Within transition-state theory on r²SCAN+rVV10 (no better than guessing on published processes), the initial uptake of tricarbonyl(2,3-dimethylbutadiene)ruthenium after the inhibitor trimethoxy(propyl)silane (100 Pa; a full layer wherever it stays) on bare Ru(0001) versus amorphous Si3N4 with surface densities of 4.3 nm⁻² NH2 and 4.3 nm⁻² NH (gas-phase precursor at a pressure of 10 Pa) (remark: this method missed its lab check on sticking probabilities; first steps on ideal surfaces, not a film's selectivity; one patch of a glass that a learned potential made; the slab has a lower form; this approach missed its lab check on selectivity; uptake on Ru(0001) may be too high) is found to have a log10 of the ratio of the uptake rate on Ru(0001) to that on Si3N4 at 150 °C of -0.9, a log10 of the ratio of the uptake rate on Ru(0001) to that on Si3N4 at 250 °C of -1.2 and a log10 of the ratio of the uptake rate on Ru(0001) to that on Si3N4 at 350 °C of -1.4.